| Formula | Symmetry | Case | Method | Lowest optical-branch frequency at the BZ center (negative for an imaginary mode) [cm⁻¹] |
|---|---|---|---|---|
| W₂Ru₇Co₃ | Pm, #6 | - | SevenNet-0 (machine-learned potential) | 13.53 |
| rhombohedral Zn₂GeO₄ | - | -3% uniaxial strain along [0001] | PET-OMAD-S+D3(BJ) (machine-learned potential) | 58.77 |
| In4AlP4As | I-4m2 | - | MACE-MPA-0 (machine-learned potential) | 51.52 |
| HfZr₄C₄As | I4/mmm, #139 | - | SevenNet-l3i5 (machine-learned potential) | -66.45 |
| Y₄SnWS₂ | P2/m, #10 | - | PET-OMAD-S (machine-learned potential) | -90.89 |
| C2H6Zn | P21/c | at 4 GPa | HSE06+D3 | 67.06 |
| MgZrAu | P6̄2m, #189 | - | SevenNet-l3i5 (machine-learned potential) | 46.23 |
| Cs₂NiTeO₆ | P3̄m1, #164 | - | PET-OMAD-S (machine-learned potential) | 40.03 |